DFT results

With r²SCAN+rVV10, we obtain for KMo₃Te₃ [No. 176] a density of 6.39 g/cm³, an energy above competing phases of -78 meV/atom and a cohesive energy of 4.35 eV/atom.
With hybrid DFT (HSE06), we obtain for Sr16AcBi7Sc7PaO48 [P-1] a density of 6.47 g/cm³.